Computed values

Crystal & Space group & Case & Method & Remark & Result \\
\hline
wurtzite-structured Zn₀.₆₇Mg₀.₃₃O(0001) thin film with hafnium (0001) top and bottom electrodes shorted together & - & monodomain film with 8 cation planes, chemically ordered with the minority cation in zigzag chains, lattice mismatch taken up by straining the hcp Hf & r2SCAN+rVV10 & not checked against measurements; an interface reacted; a band edge is near the Fermi level in r2SCAN+rVV10, so carriers may spill into the film & out-of-plane electric field in the film (negative when opposite to the polarization) 1.2 MV/cm \\
Ti & #194 & Mo replacing Ti at the peak of the γ-surface path for a 1/3[1̄21̄0] displacement on (101̄0) & r2SCAN & this method probably overstates the magnetism & m_Mo at the fault-plane nearest site 0.13 μB; local magnetic moment on Mo in the bulk-like region away from the fault 0.01 μB \\
the reaction TiF4* + SiI3* → TiF3* + SiFI3* on Si/Ti-terminated Ti5Si3(0001) & - & - & rev-vdW-DF2 & the program warned about an electronic state & Ti-F separation at the saddle point for the dissociating bond 2.53 Å; forming F-Si bond distance at the TS 2.06 Å; imaginary frequency of the transition state (magnitude, rigid slab) 149 cm⁻¹; net adsorbate charge at the transition state from Bader analysis -1.40 e; zero-point energy correction to the forward activation energy -0.03 eV \\
amorphous In-Zn oxide (In:Zn = 2:1) & - & O atom (bonded to 3 In and 1 Zn at 2.07 to 2.37 Å), defect-free, quenched sample 8 & LAK on r2SCAN geometries & such values missed their lab check; a learned potential made the glass & NQCC C_Q for ¹⁷O -2.43 MHz \\
interstitial H near the interface of HfO2/SiO2 on Si0.5Ge0.5(001) strained to Si & - & 1.3 Å into the amorphous SiO2 from interface 1, the upper (001) face of Si0.5Ge0.5 against SiO2, bonded to 1 Si at charge +1, bonded to 1 Si at charge -1 & r2SCAN & one site in one model; one charge is only metastable; its rebonding leaves an atom further out short of a bond; not converged with the cell's size; the same calculation in HSE06 missed its lab check & thermodynamic charge transition level ε(+1/0) referenced to the Si₀.₅Ge₀.₅ valence band maximum -0.01 eV; thermodynamic charge transition level ε(+1/-1) referenced to the Si₀.₅Ge₀.₅ valence band maximum -0.16 eV \\
In₂O₃(111) (bixbyite, clean surface) & - & N atom (bonded to 2 C and Hf; one of 2 alike) of intact adsorbed Hf(NEtMe)4, surface coverage 0.56 nm⁻² & r2SCAN+rVV10 & - & length of the N–C bond 1.46 Å; length of the N–Hf bond 2.10 Å; perpendicular height above the outermost heavy atom of the adsorbate-free substrate 3.7 Å \\
gaseous Mo(C2Me2)(CO)5 & - & name: (2-butyne)pentacarbonylmolybdenum & B2GP-PLYP-D3(BJ)//ωB97X-D3(BJ) & not checked against measurements & IE_v 7.70 eV; adiabatic IE 7.36 eV; EA_ad (anion is a loosely bound fragment complex) 0.87 eV; VDE (fragmented anion, loosely held together) 1.78 eV \\
reaction MoH2Cp2* + H* → MoHCp2* + H2* on Si-terminated Mo5Si3(110) & - & - & r2SCAN+rVV10//rev-vdW-DF2 & the same calculation in rev-vdW-DF2 missed its lab check; a lower path, on which other bonds change too, may exist & activation energy Ea (reference: reactants adsorbed separately) 1.84 eV \\
H-Si(100)(2×1) with one Si-H bond on each dimer atom & - & one impact of a neutral 25 eV Xe atom, impinging normally, impact parameters 1.92 Å (Si, 1.2 Å below the top) and 0.14 Å (Si, 2.5 Å below the top), slab 0 K, at the peak-force instant for the projectile & r2SCAN+rVV10 on r2SCAN geometries & not checked against measurements; one trajectory, not a mean & potential energy U, with U = 0 for the slab at rest and the projectile infinitely far away 7.90 eV \\
4H-SiC & - & nearest-neighbor Cl_C–As_Si pair, 4H, charge -1, S = 1/2, hexagonal C and Si sites, approx. C1 symmetry & HSE06 & - & total net spin on arsenic atoms 0.00 electrons; total net spin on carbon atoms 0.30 electrons; total net spin on chlorine atoms 0.02 electrons; total net spin on silicon atoms 0.68 electrons \\
single O atom inserted into amorphous Ta₃₉Al₁₄N₄₇ & - & in one cell, at the most stable site, with nearby atoms Al 1.74, Ta 2.12, Ta 2.16 Å away, without zero-point energy & r2SCAN & not checked against measurements; a most stable site has a host atom moved to another place, and a lower one may have been missed; a learned potential made the glass & ΔE_sol per atom from triplet O₂(g) at the lowest-energy site -4.84 eV \\
Rh & #225 & [11̄2] step on the (110) surface, vicinal (5 3 1̄), 4.4 Å terraces, step height 1 ML, no reconstruction, Rh site with CN = 6 for r_cut = 3.20 Å & PBEsol & - & outward displacement from the bulk position normal to the vicinal surface -0.16 Å; mean bond strain with respect to the bulk crystal -2.9 %; mean energy of the filled d states (EF set to zero) -2.22 eV \\